Crystal & System & Functional & Remark & log10 θ$_{mol}$,eq (fractional, non-reactive) at 250 °C \\
\hline
a-HfO$_2$ with an OH site density of 6.7 sites/nm² & dichlorobis(cyclopentadienyl)hafnium adsorbed on a full inhibitor layer of acetic acid (bound by AcOH + OH* → C2H3O2* + H2O; 6.7 per nm²), less one molecule per cell,, 1.19 nm² cell, gas at 10 Pa & transition-state theory on ωB97M-V//r²SCAN+rVV10 & not checked against measurements; a better pose may have been missed; one patch of a glass that a learned potential made; with estimated vibrations & -6.2 \\
amorphous Si3N4 with 4.3 NH2 and 4.3 NH per nm² & H2 adsorbed on a full inhibitor layer of acetic acid (bound by AcOH + NH2* → C2H3O2* + NH3; 4.3 per nm²), 1.16 nm² cell, gas at 10 Pa & transition-state theory on rev-vdW-DF2//r²SCAN+rVV10 & r2SCAN+rVV10 missed its lab check on layers' densities and losses; one patch of a glass that a learned potential made; the slab has a lower form & -7.4 \\